formula & symmetry & case & functional & nearest-neighbour Na–N distance, charge state +1 [Å] & Na off-site displacement, q = +1 [Å] & nearest-neighbour Na–N distance, charge state 0 [Å] & Na off-site displacement, q = 0 [Å] \\
\hline
ScAl7N8 & Cm & Na on Sc's site, an ordered alloy & DD-RSH-CAM & 2.18 & 0.06 & 2.14 & 0.07 \\